{"compound": "Ga4Al2BP7", "space_group": "R3m, No. 160", "system": "tin incorporated on the gallium sublattice (SnGa) (site 4 of 4), substitution level 1/16", "method": "r2SCAN", "remark": "doubtful", "substitution energy E_sub [eV]": 1.8}
{"compound": "Au3Cu2", "space_group": "I4/mmm", "system": "Li substituting for Cu, 1 in 10", "method": "MACE-MPA-0 (machine-learned potential)", "substitution energy E_sub [eV]": -1.1}